{"compound": "ordered Ga₁.₅Al₁.₅P₂N", "space_group": "P3m1", "system": "under biaxial strain of -3.6% in the (112̄0) plane", "method": "GGA-PBEsol", "atomic volume [Å3/atom]": 16}